Computed values

Q: What does r2SCAN meta-GGA give for a defect pair of a substitutional aluminum dopant and a monovacancy in diamond (C) (total magnetization (μB): 1 for q = 0, 2 for q = -1) (remark: this method missed its lab check)?
A: The transition level above valence band (0/-1) is 1.01 eV and the transition level below conduction band (0/-1) is 3.35 eV.

Q: What does DD-r2SCAN give for Ba on Hf's site next to a vacancy of O in monoclinic HfO2 in P21/c (on the O site with 3 Hf neighbours at a mean 2.08 Å, net spin 0 μB at charge +2 and 1 μB at charge +1) (remark: one charge is never the lowest (negative U))?
A: The transition level above valence band (+2/+1) is 1.45 eV and the transition level below conduction band (+2/+1) is 5.13 eV.

Task: estimate the r2SCAN meta-GGA result for As on Si's site next to B on C's site in 4H-SiC in P63mc (in its lowest form at each charge) (remark: its two charges lie on unlike sites or axes; one charge would lose its carrier to a band; not checked against measurements).
Answer: transition level above valence band (+1/0) 0.00 eV, pressure coefficient of the transition level's height above the valence band (+1/0) 1 meV/GPa and pressure coefficient of the transition level's depth below the conduction band (+1/0) 1 meV/GPa

Task: estimate the r2SCAN meta-GGA result for S on N's site next to S on N's site in wurtzite AlN in P63mc (in its lowest form at each charge) (remark: the pair may not be bound; its two charges lie on unlike sites or axes; not checked against measurements).
Answer: transition level above valence band (+1/0) 4.55 eV, pressure coefficient of the transition level's height above the valence band (+1/0) 10 meV/GPa and pressure coefficient of the transition level's depth below the conduction band (+1/0) 32 meV/GPa

Q: What does HISS give for Zn on Si's site next to interstitial O in diamond cubic Si in Fd-3m (net spin 1 μB at charge -1 and 0 μB at charge -2) (remark: the pair isn't bound at some charges; this method missed its lab check)?
A: The transition level above valence band (-1/-2) is 1.18 eV and the transition level below conduction band (-1/-2) is 0.24 eV.

Q: What does r2SCAN with HSE06 band edges give for an interstitial silver atom in alpha-AlF$_{3}$ in R-3c, no. 167 (remark: a lower state may be missing; less sure for a partly filled d or f shell; an unsure finite-size correction; the carriers may be the host's own; a charge may not be stable; the host's gap may be too narrow)?
A: The transition level above valence band (+2/+1) is 1.32 eV and the transition level below conduction band (+2/+1) is 9.19 eV.

Task: estimate the DD-RSH-CAM result for bromine substituting for nitrogen in Si$_{2}$CN$_{4}$ in Aea2, no. 41 (at the 8b Wyckoff position with 1 C nearest neighbours, average distance 1.21 Å).
Answer: transition level above valence band (+2/0) 1.42 eV and transition level below conduction band (+2/0) 6.04 eV

Task: estimate the G₀W₀@r2SCAN + r2SCAN relaxation energies result for Co on Li's site in ferroelectric LiTaO3 in R3c (remark: less sure for a partly filled d or f shell; the host's gap is unsure; not converged with the cell's size; not checked against measurements).
Answer: transition level above valence band (+3/+2) 1.32 eV

Task: estimate the DD-RSH-CAM result for an interstitial platinum atom in ZrSiO$_{4}$ in I4$_{1}$/amd, no. 141 (remark: a lower state may be missing; spin-orbit coupling matters here, and is left out; less sure for a partly filled d or f shell; a charge may not be stable; this method missed its lab check).
Answer: transition level above valence band (+4/+3) 2.41 eV, transition level below conduction band (+4/+3) 5.59 eV, transition level above valence band (+3/+2) 2.55 eV, transition level below conduction band (+3/+2) 5.45 eV, transition level above valence band (+2/+1) 3.98 eV and transition level below conduction band (+2/+1) 4.01 eV

Task: estimate the HISS result for Sc on Hf's site in HfZrO4 in Pc (net spin 2 μB at charge +1 and 1 μB at charge 0) (remark: the same atoms are lower as another defect; the host itself traps this carrier about as well; this method missed its lab check).
Answer: transition level above valence band (+1/0) 1.03 eV and transition level below conduction band (+1/0) 5.46 eV